tetragonal AlCuLi4Ge2 in I-42d, No. 122 by DFT-PBE => total magnetic moment per atom 0.00 μ_B/atom
orthorhombic Ni5SrAs3 in Cmcm, No. 63 by DFT-PBE => total magnetic moment per atom 0.00 μ_B/atom
orthorhombic Sc5GeSi2 in Cmcm, No. 63 by DFT-r2SCAN => total magnetic moment per atom 0.00 μ_B/atom
monoclinic IrNi2Re2 in P2_1/m, No. 11 by DFT-r2SCAN => total magnetic moment per atom 0.00 μ_B/atom
AgZn2GaTe4 in Pmn21 by DFT-r2SCAN => total magnetic moment per atom 0.00 μ_B/atom
orthorhombic EuLiAs in Pnma, No. 62 by r²SCAN+rVV10 => total magnetic moment per atom 2.33 μ_B/atom
tetragonal MoLu2O6 in I4_1/acd, No. 142 by DFT-r2SCAN => total magnetic moment per atom 0.00 μ_B/atom
cubic MgK6Si8 in Pa-3, No. 205 by DFT-r2SCAN => total magnetic moment per atom 0.00 μ_B/atom